{"compound": "orthorhombic AgIn3Se5", "space_group": "C222, #21", "method": "r2SCAN+rVV10", "ΔH_f [eV per atom]": -0.6}
{"compound": "tetragonal Th2Se5", "space_group": "P42/nmc, #137", "method": "rev-vdW-DF2", "ΔH_f [eV per atom]": -1.6}
{"compound": "monoclinic SbBO3", "space_group": "P21/c, #14", "method": "r2SCAN", "ΔH_f [eV per atom]": -1.9}
{"compound": "tetragonal HgCd2", "space_group": "I4/mmm, #139", "method": "r2SCAN", "ΔH_f [eV per atom]": 0.0}
{"compound": "tetragonal LaNiBH", "space_group": "P4/nmm, #129", "method": "r2SCAN+rVV10", "ΔH_f [eV per atom]": -0.5}
{"compound": "tetragonal LiGdCl4", "space_group": "I41/a, #88", "method": "r2SCAN", "ΔH_f [eV per atom]": -2.4}
{"compound": "rhombohedral ordered MgSe0.75S0.25", "space_group": "R3m, #160", "method": "r2SCAN+rVV10", "ΔH_f [eV per atom]": -1.5}
{"compound": "rhombohedral BaHg3Pb3", "space_group": "R3m, #160", "method": "r2SCAN", "ΔH_f [eV per atom]": -0.3}
{"compound": "orthorhombic HCN (hydrogen cyanide)", "space_group": "Imm2, #44", "method": "r2SCAN+D3", "ΔH_f [eV per atom]": 0.3}
{"compound": "triclinic Hg3O", "space_group": "P-1, #2", "method": "r2SCAN+rVV10", "ΔH_f [eV per atom]": -0.2}
{"compound": "2H-tungsten disulfide", "method": "r2SCAN+D4", "ΔH_f [eV per atom]": -0.9, "experimental value": "formation enthalpy -259.41 kJ/mol (298 K)"}
{"compound": "cubic ZrCu4Al", "space_group": "F-43m, #216", "method": "PBE", "ΔH_f [eV per atom]": -0.2}
{"compound": "orthorhombic BaSrMg2Rh", "space_group": "Pmmn, #59", "method": "r2SCAN", "ΔH_f [eV per atom]": -0.3}
{"compound": "hexagonal SnNbSe2", "space_group": "P63/mmc, #194", "method": "r2SCAN+rVV10", "ΔH_f [eV per atom]": -0.8}
{"compound": "Mn3RhN antiperovskite", "method": "r2SCAN", "ΔH_f [eV per atom]": -0.5}
{"compound": "Zr4RuCu", "space_group": "I422", "method": "PBEsol", "ΔH_f [eV per atom]": -0.3}
{"compound": "orthorhombic Pd4BiAs3", "space_group": "Imm2, #44", "method": "r2SCAN", "ΔH_f [eV per atom]": -0.3}
{"compound": "orthorhombic Rb3MoN3", "space_group": "Cmcm, #63", "method": "r2SCAN", "ΔH_f [eV per atom]": 0.0}
{"compound": "rhombohedral Rb3Au3As2", "space_group": "R-3m, #166", "method": "r2SCAN+rVV10", "ΔH_f [eV per atom]": -0.5}
{"compound": "monoclinic Cs2Nb2Se5S", "space_group": "P21, #4", "method": "r2SCAN+rVV10", "ΔH_f [eV per atom]": -1.2}
{"compound": "ThPt2Ge2", "space_group": "P4/nmm", "method": "r2SCAN", "ΔH_f [eV per atom]": -1.0}
{"compound": "cubic Ba2ZrSnO6", "space_group": "Fm-3m, #225", "method": "r2SCAN", "ΔH_f [eV per atom]": -3.1}
{"compound": "trigonal SrAl2H2", "space_group": "P-3m1, #164", "method": "r2SCAN", "ΔH_f [eV per atom]": -0.4}
{"compound": "hexagonal LiWN2H3", "space_group": "P-6m2, #187", "method": "vdW-DF3-opt2", "ΔH_f [eV per atom]": -0.5}